Computed values

r2SCAN meta-GGA run on Sr₃Ta₄O₁₂ (Im3̄m, cubic) finished: theoretical bandgap = 0.0 eV
HSE06 hybrid DFT run on RbSr(CO3)F (P-6m2) finished: theoretical bandgap = 6.0 eV
r2SCAN meta-GGA run on Mn₃Co₂RuAs₃ (Amm2, orthorhombic) finished: theoretical bandgap = 0.0 eV
HSE06 hybrid DFT run on Hg₆Sb₅Br₇ (Pa3̄, cubic) finished: theoretical bandgap = 1.9 eV
r2SCAN+rVV10 run on BiOS (I4/mmm, tetragonal) finished: theoretical bandgap = 0.6 eV
HSE06 hybrid DFT run on ZnPdF6 (R-3) finished: theoretical bandgap = 3.8 eV
HSE06 hybrid DFT run on cuprite copper(I) oxide finished: theoretical bandgap = 2.1 eV [expt.: band gap 2.2 eV (0 K)]
r2SCAN meta-GGA run on LaNi2Si (R-3m) finished: theoretical bandgap = 0.0 eV
G0W0 with spin-orbit coupling run on AcGaO3 (Pm-3m) finished: theoretical bandgap = 5.6 eV
HSE06 hybrid DFT run on HgZn3Se4 (Pmn21) finished: theoretical bandgap = 1.6 eV
DD-r2SCANH with spin-orbit coupling run on Ba₂SiTe₄ (P2₁/m, monoclinic) finished: theoretical bandgap = 2.0 eV
HSE06 hybrid DFT run on BiRuO₅ (P1, triclinic) finished: theoretical bandgap = 1.1 eV